{"formula": "hydroxylated monoclinic HfO2(-111), with 2.3 terminal OH, 2.3 bridging OH and 2.3 H2O per nm²", "case": "recoil ejection of Hf from the surface, kick along the outward normal to the Hf atom, which has 6 Hf-O bonds to the surface and lies 2.31 Å below the highest atom, 1.31 nm² cell at 0 K, one trajectory after a recoil of 20.85 eV, the departing fragment being the kicked atoms with any ligands that hung on them, less any that have broken away", "xc": "r²SCAN molecular dynamics", "remark": "may be off, as the trajectory didn't conserve energy well", "backward pull on the departing fragment at 122.8 fs [eV/Å]": 1.74, "backward pull on the departing fragment at 155.8 fs [eV/Å]": 0.76, "backward pull on the departing fragment at 194.89 fs [eV/Å]": 2.86, "backward pull on the departing fragment at 249.37 fs [eV/Å]": 0.55, "backward pull on the departing fragment at 298.88 fs [eV/Å]": -0.18, "backward pull on the departing fragment at 346.42 fs [eV/Å]": 0.64}